DFT results

La4CoAu3 (space group P4/mmm) by r²SCAN → maximum ρλ over the transport axes 29.1 ×10⁻¹⁶ Ω m²
Zr3NiGa3 (space group C2/m) by r²SCAN → maximum ρλ over the transport axes 34.2 ×10⁻¹⁶ Ω m²